First-principles data

Si44N62H26 model of a-SiN:H with 20% hydrogen content, one H2O molecule, bottleneck of one cell, d(center–nearest atom) = 0.76 Å in the unperturbed host, guest–host d_min = 1.76 Å for H···H
functional: rev-vdW-DF2 on r2SCAN+rVV10 geometries
remark: not checked against measurements; the glass is a bond-switching model; for the intact gas, which may also react with the glass; the gas reacts beyond the saddle
barrier to permeation (highest point of the easiest path through the glass, relative to the free gas): 2.74 eV
barrier to diffusion (highest point of the easiest path through the glass, relative to the lowest site): 3.60 eV

porous OSG (SiCOH) with CH3/Si = 2/3 (Si27C18O45H54 cell), one Ne atom
functional: r2SCAN+rVV10
remark: not checked against measurements; the glass is a bond-switching model; in some cells what the saddle joins is unconfirmed, or a lower path may be missing, or the top is approximate, as no saddle converged
barrier to permeation (highest point of the easiest path through the glass, relative to the free gas, median over 5 cells): -0.05 eV
barrier to permeation with zero-point energy (highest point of the easiest path through the glass, relative to the free gas, median over 5 cells): -0.04 eV
barrier to diffusion (highest point of the easiest path through the glass, relative to the lowest site, median over 5 cells): 0.07 eV
barrier to diffusion with zero-point energy (highest point of the easiest path through the glass, relative to the lowest site, median over 5 cells): 0.06 eV